rhombohedral As1 Sb3 Te3 (No. 166) was studied in r2SCAN+rVV10, where its bulk modulus B equals 36 GPa.
Within r²SCAN, rhombohedral Ca1 Pd4 Sn2 Zn1 (No. 166) is found to have a bulk modulus B of 75 GPa.